First-principles data

Q: What does r2SCAN+rVV10 shifted to the HSE06 gap give for Ba2GaSbS5 (No. 62)?
A: The static refractive index n(0) is 2.41, the high-frequency dielectric constant ε_∞ is 5.82, the real part of the complex refractive index at 589 nm is 2.57, the optical anisotropy Δn in the long-wavelength limit is 0.082, the birefringence at 589 nm is 0.123 and the Abbe no. is 11.

Q: What does r²SCAN give for ZrTi2Nb (No. 123)?
A: The shear modulus μ is 31.1 GPa, the modulus of elasticity is 85.1 GPa, the transverse contraction ratio is 0.37, the calculated density is 6.02 g/cc, the K is 107 GPa and the elastic anisotropy (universal index) is 0.15.

Q: What does r²SCAN give for Nb4MoIr5 (No. 123)?
A: The Nb 4d contribution to N(E_F) in states per eV per Nb atom is 0.93, the Mo 4d contribution to N(E_F) in states per eV per Mo atom is 0.88 and the Ir 5d contribution to N(E_F) in states per eV per Ir atom is 0.42.

Task: estimate the r²SCAN result for LaCuSi2 (No. 63).
Answer: number of electrons in occupied 5d states per La atom 2.4, La 5d-band center vs. E_F (occupied states) -2.89 eV, number of electrons in occupied 4f states per La atom 0.2, La 4f-band center vs. E_F (occupied states) -2.07 eV, number of electrons in occupied 3d states per Cu atom 9.7 and Cu 3d-band center vs. E_F (occupied states) -3.81 eV

Q: What does r²SCAN give for Ag5SeF2 (Cm)?
A: The number of electrons in occupied 4d states per Ag atom is 9.9, the Ag 4d-band center vs. E_F (occupied states) is -3.99 eV, the number of electrons in occupied 4p states per Se atom is 4.7, the Se 4p-band center vs. E_F (occupied states) is -3.51 eV, the number of electrons in occupied 2p states per F atom is 5.7 and the F 2p-band center vs. E_F (occupied states) is -4.66 eV.

Task: estimate the r2SCAN+U result for K3Mg2PuCl9 (No. 164).
Answer: number of electrons in occupied 3p states per Cl atom 5.7 and chlorine 3p band centre (filled states only, valence band top at zero) -5.95 eV

Task: estimate the r2SCAN+U result for CaMnO2Cl (No. 12).
Answer: main component V_zz of the EFG tensor at Ca 2.28 ×10²¹ V/m², η_Q(Ca) 0.46, Ca quadrupolar coupling constant C_Q (absolute value) 2.25 MHz, highest-frequency Ca NQR line 0.471 MHz, main component V_zz of the EFG tensor at Mn -2.61 ×10²¹ V/m² and η_Q(Mn) 0.02

Task: estimate the r2SCAN+U result for Ce(OH)2Cl (P21/m).
Answer: E_VBM − E_VBM(opposite spin) 2.48 eV and spin splitting between the conduction band edges 0.76 eV

Task: estimate the r2SCAN+rVV10 result for Ac2Te2S (Cmc21).
Answer: formation energy relative to the convex hull 35 meV/atom, cohesion energy 5.27 eV/atom, calculated density 6.77 g/cc and E_form (SOC) -2.106 eV/atom

Q: What does r2SCAN+rVV10 give for Tl2TcBr6 (No. 225)?
A: The magnitude of m_s(Tc) with SOC is 2.15 μB.

Task: estimate the r²SCAN result for Pd5AlSb (No. 123).
Answer: volume-normalised absorption cross-section of a small spherical particle in water over 400–700 nm 20 μm²/μm³ and volume-normalised absorption cross-section of a small spherical particle in water over 700–1350 nm 4.1 μm²/μm³

Task: estimate the r2SCAN+rVV10 result for Rb6AuI3Cl2 (No. 12).
Answer: main component V_zz of the EFG tensor at Cl -0.73 ×10²¹ V/m², η_Q(Cl) 0.38, Cl quadrupolar coupling constant C_Q (absolute value) 1.44 MHz and highest-frequency Cl NQR line 0.735 MHz

Q: What does r2SCAN+rVV10 give for C19H15N2P (P-1)?
A: The energy spacing of the two uppermost valence bands is 0.00 eV.

Q: What does r2SCAN+rVV10 give for TlBiOSe (No. 129)?
A: The effective mass of electrons is 0.21 m_0.

Task: estimate the r²SCAN result for Sr3Pd4Al2 (No. 12).
Answer: DOS(E_F) 0.45 per eV per atom

Task: estimate the r2SCAN+U+rVV10 result for KTl2MnBr6 (No. 2).
Answer: hole effective density of states (Nv) at 300 K 7.9e+19 cm⁻³, separation of the two highest valence bands in the VBM spin channel 0.09 eV and absolute VBM↑–VBM↓ separation 0.15 eV

Q: What does r²SCAN give for Ti2AlSn (No. 123)?
A: The atomic volume is 18 Å3/atom.

Q: What does r²SCAN give for VRh5Zn4 (No. 123)?
A: The lightness in the CIE L*a*b* color space is 78, the CIELAB a* is 1, the CIELAB b* (+ yellow, − blue) is 0.00 and the CIELAB chroma C* is 1.

Task: estimate the r²SCAN result for SrMgAu4Zn2 (No. 166).
Answer: lightness in the CIE L*a*b* color space 87, CIELAB a* 3, CIELAB b* (+ yellow, − blue) 9 and CIELAB chroma C* 10

Q: What does r²SCAN give for Fe3Ni2 (No. 71)?
A: The DOS(E_F) is 0.64 per eV per atom.

Q: What does r²SCAN give for BaPt2Si (Pnma)?
A: The DOS(E_F) is 0.27 per eV per atom.

Q: What does r²SCAN give for Ba2AuZn4Al3 (No. 115)?
A: The ε_2^inter(3 eV) is 10 and the ε_2^inter(5 eV) is 5.3.

Q: What does r2SCAN+rVV10 give for NaCaBi (No. 189)?
A: The formation energy relative to the convex hull is 0.0 meV/atom, the cohesion energy is 2.80 eV/atom, the calculated density is 5.02 g/cc and the E_form (SOC) is -0.816 eV/atom.

Q: What does r²SCAN give for RhSi3P2 (No. 1)?
A: The E_f is -0.4 eV/atom.